compound & space group & theory & result \\
\hline
ScAsS & Pnma & HSE06 & calculated least direct gap 0.74 eV; calculated band gap with spin-orbit coupling 0.46 eV \\
Hf5NiSb3 & P63/mcm & r2SCAN & quadrupole coupling size (Sb) 53.4 MHz; highest NQR line (Sb) 14.5 MHz \\
Sc$_2$TaN$_3$ & Pnma & r2SCAN & states at the Fermi level per eV per atom of its element (Sc 3d) 0.24; states at the Fermi level per eV per atom of its element (Ta 5d) 0.67; states at the Fermi level per eV per atom of its element (N 2p) 0.096 \\
ZnFe$_2$(SO$_4$)$_4$·14H$_2$O & P$\bar{1}$ & HSE06 & calculated band gap 3.8 eV \\
Pb$_4$VSb$_3$O$_{13}$ & Cm & r2SCAN+U & formation energy -1.7 eV/atom \\
Ba3Ca2Au2 & C2/m & r2SCAN & mean Bader basin volume (Ba) 37.0 Å³; mean Bader basin volume (Ca) 32.7 Å³; mean Bader basin volume (Au) 52.7 Å³ \\
Fr$_2$(NO$_2$)(NO$_3$) & Ima2 & HSE06 & calculated least direct gap 4.29 eV; calculated band gap with spin-orbit coupling 4.24 eV; calculated least direct gap with spin-orbit coupling 4.29 eV \\
YIn$_2$GaI$_6$ & R3 & r2SCAN+rVV10 & field gradient Vzz (Y) 0.38 ×10²¹ V/m²; field gradient's asymmetry (Y) 0.00; field gradient Vzz (Ga) 0.70 ×10²¹ V/m²; field gradient's asymmetry (Ga) 0.00; quadrupole coupling size (Ga) 2.91 MHz; highest NQR line (Ga) 1.46 MHz \\